Simulation summary

r2SCAN gives the (100) facet of Rh3Ga in I4/mmm (5.7 Å thick film) a density of states within about 0.2 eV of the Fermi energy of 1.108 states/eV per atom. vdW-DF-cx gives the (001) facet of NbMoSi in Pnma (8.0 Å thick film) a density of states within about 0.2 eV of the Fermi energy of 0.800 states/eV per atom. PBEsol gives a (100) film of ZrRh2 (about 11 Å thick) a density of states within about 0.2 eV of the Fermi energy of 0.846 states/eV per atom. HISS predicts that the (001) surface of MgRh2Si in Cmcm (14.0 Å film) has a density of states within about 0.2 eV of the Fermi energy of 0.317 states/eV per atom. r2SCAN predicts that the (100) facet of AuCu2Zn in I-4m2 (3.8 Å thick film) has a density of states within about 0.2 eV of the Fermi energy of 0.333 states/eV per atom. r2SCAN gives the (001) facet of Ti2Mo in I4/mmm (4.7 Å thick film) a density of states within about 0.2 eV of the Fermi energy of 1.324 states/eV per atom. HSEsol gives the (110) facet of YSc2Pd3 in P4/mmm (9.4 Å thick film) a density of states within about 0.2 eV of the Fermi energy of 0.443 states/eV per atom. rVV10 predicts that an atomically thin sheet of ordered Hf0.6Ti0.4Se1.6Te0.4 in Cm (thickness 1 layer) has a density of states within about 0.2 eV of the Fermi energy of 0.283 states/eV per atom.